Within HSE06 ΔSCF on r2SCAN+rVV10 geometries, an I atom (no bond to the surface; accepting 2 H bonds from N) of reacted SiH2I2 (split into H2ISi (on N) and I (with no bond to the surface)) on Si(100)-(2×1), with one NH2 and one H on each dimer, and every NH2 on the same side of the row (coverage 0.85 per nm²) (remark: its lab check passed, but had no case like this; other products may be lower) is found to have a core-level I 3d5/2 binding energy (from the vacuum level of the adsorbate-free surface, calibrated to one measured line) of 622.36 eV.
Within r2SCAN ΔSCF on r2SCAN+rVV10 geometries, an I atom (bonded to Ti, and to Ti of the surface; one of 4 alike) of intact adsorbed TiI4 on TiSi2(001) (Strukturbericht C54, clean surface) (coverage 0.64 × 10¹⁴ cm⁻²) (remark: its lab check passed, but had no case like this; the thin slab distorts; the surface is metastable, as it has a lower form; partly dissociated, with a bond stretched by over 18%) is found to have a core-level I 3d5/2 binding energy (from the Fermi level, calibrated to one measured line) of 619.56 eV.
Within r2SCAN ΔSCF on r2SCAN+rVV10 geometries, an I atom (bonded to Hf, and to Ge of the surface; I-Hf 2.86 Å, I-surface Ge 2.92 Å; one of 2 alike) of intact adsorbed HfI4 on bare Ge(100), with buckled dimers (p(2×2)) (coverage 0.78 per nm²) (remark: its lab check passed, but had no case like this) is found to have a core-level I 3d5/2 binding energy (from the vacuum level of the adsorbate-free surface, calibrated to one measured line) of 624.75 eV.
An I atom (bonded to Si, and to Si and Co of the surface; one of 2 alike) of intact adsorbed SiI4 on bare CoSi2(111), ending in a Si-Co-Si trilayer (coverage 0.91 per nm²) was studied in r2SCAN ΔSCF on r2SCAN+rVV10 geometries (remark: its lab check passed, but had no case like this; at best metastable, as a reacted form is lower), where its core-level I 3d5/2 binding energy (from the Fermi level, calibrated to one measured line) equals 619.76 eV.